Simulation summary

Within GGA-PBEsol, ZrSrO<sub>2</sub> (R3m) is found to have a B<sub>0</sub> of 75 GPa. Germanium substituting for tin in stannite-type SnZnCu<sub>2</sub>Se<sub>4</sub> (on 1 of 4 sublattice sites) was studied in PET-OMat-S (machine-learned potential), where its ΔE<sub>sub</sub> equals 0.30 eV. A (110) slab of AlCu (≈10-Å-thick layer) was studied in GGA-PBE, where its computed electronic band gap equals 0.00 eV. Within GGA-PBE, ordered AlP<sub>0.6</sub>Sb<sub>0.4</sub> (C2) is found to have a mean nearest-neighbour (NN) distance of phosphorus for a coordination number of 4 of 2.409 angstrom. Experimentally, H2MgO2 (P-3m1) has a = 3.13, c = 4.74 Å (brucite) and a density of 2.4 g/cm³ (brucite). brucite H2MgO2 (P-3m1) was studied in r²SCAN+rVV10, where its length of lattice vector a equals 3.134 angstrom, its c lattice constant equals 4.611 angstrom, its mass density equals 2.469 g/cm^3, its ⟨d<sub>NN</sub>⟩ equals 1.186 angstrom and its average interlayer distance d equals 4.611 angstrom. Within GGA-PBEsol, a neutral missing antimony atom in AlIn<sub>3</sub>P<sub>3</sub>Sb (R3m) (32 atoms per supercell) (remark: doubtful) is found to have a total magnetization of the cell of 0.494 μ_B and a largest single-site spin moment (m<sub>max</sub>) of 0.050 μ_B. the FeMn(110) surface (P4/mmm) (10.3 Å thick film) was studied in GGA-PBEsol (remark: doubtful), where its surface energy equals 3.82 J/m². The (110) surface of FeCoB (Fmmm) (3.6 Å film) was studied in GGA-PBE, where its work function Φ equals 4.16 eV.